Formula; Case; Theory; Strain-induced change in total energy [meV per atom]; Uniaxial membrane stress (negative in compression) [N/m]
MoTe2; sheet, -1.6% uniaxial strain in its plane, at right angles to a shortest lattice vector; Stillinger-Weber (force field); 2.402; -1.304